With r²SCAN-D4//ωB97X-D3(BJ), we obtain for the gas-phase oxidative addition Pt(acac)2 + CH4 → PtH(acac)2(CH3) (acac: acetylacetonate) (remark: the same calculation in ωB97M-V missed its lab check on activation energies) a 298 K enthalpy of the transition structure for elementary step 1 of 2 on the singlet PES relative to infinitely separated reactants of 162.1 kJ/mol.
With HSE06 hybrid DFT, we obtain for the vacancy-Be pair (V_As–Be_Ga) in zincblende AsGa [F-43m, no. 216] (charge -1, spin 1/2, about Cs symmetry, nucleus: Ga with 4 As at 2.45 to 2.46 Å, 4.14 Å from the atom with the most spin) (remark: this charge is never the stable one; the isotropic part lacks core polarization) a Fermi contact term for ⁶⁹Ga of 124 MHz and a ⁶⁹Ga anisotropic hyperfine parameter b (A∥ = a + 2b) of 5.70 MHz.
Calculations on a C atom (bonded to 1 C at 1.67 Å and 3 Si at 1.93 to 1.94 Å; bonded to the added C; 5.1 Å into the 4H-SiC from the interface) at C on Si's site (charge 0; 3.7 Å into the 4H-SiC from the interface) in a stack of nitrided SiO2 layer on (11-20)-oriented 4H-SiC with HSE06 ΔSCF (remark: atoms' shifts narrowly missed their lab check; one small model of the interface) yield a C 1s core-level shift (CLS) referenced to the average binding energy inside the 4H-SiC with the defect absent of 0.76 eV.
Calculations on an O atom (bonded to 1 H at 0.98 Å, 1 Ga at 1.87 Å, 1 Zn at 2.22 Å and 1 In at 2.30 Å; bonded to the added H; 2.3 Å into the amorphous InGaZn4O7 from the interface) at a Zn vacancy with added H (charge +2; spin moment 1 μB; 2.5 Å into the amorphous InGaZn4O7 from the interface) in a stack of non-crystalline HfO2 layer over a non-crystalline InGaZn4O7 underlayer with HSE06 ΔSCF (remark: atoms' shifts narrowly missed their lab check; one small model of the interface; the mean of any spin-split line; includes a wider rearrangement of the stack; atoms move off their sites; the passivant doesn't stay bonded at the defect) yield a ΔE_B(O 1s) relative to the same atom in the defect-free system of 1.75 eV.
With HSE06 hybrid DFT, we obtain for Pt on Al's site in wurtzite AlN [P63mc] (charge 0, spin 3/2, about C3v symmetry, nucleus: N with 4 Al at 1.88 to 1.90 Å, 4.8 Å from the atom with the most spin, mean of 9 alike) a net p-electron spin within the atom's projector augmented-wave sphere of 0.008 electrons.
Calculations on the ReCl5 + SiH2I2 → ReCl4I + SiH2ClI ligand-exchange transition state in the gas phase (triplet path) with ωB97X-V yield a modulus of the imaginary frequency ω‡ of 122 cm^-1, a q_Hirshfeld (first reactant fragment) of -0.04 e and a N_α − N_β on the first reactant fragment of 1.96.
Calculations on a Cl atom (bonded to Si, and to Ge of the surface) of intact adsorbed Si2Cl6 on bare Ge(100), with buckled dimers (p(2×2)) (coverage 0.78 per nm²) with PBEsol ΔSCF on r²SCAN+rVV10 geometries (remark: not checked against measurements; at best metastable, as a reacted form is lower) yield a Cl 2p3/2 XPS chemical shift referenced to the Cl atom bonded to Si in the free Si2Cl6 molecule of -2.10 eV.
With DFT-LDA, we obtain for polar orthorhombic (Pca21) Hf0.5Zr0.5O2 with Mg on 3.12% of the cation sites and compensating vacancies on 1.56% of the O sites (clamped to the polar phase's (001) plane at +3% biaxial strain, in its own lowest orientation, one quasi-random Zr16Hf15MgO63 cell) (remark: not checked against measurements) a computed energy gap (counting any defect levels) of 3.7 eV.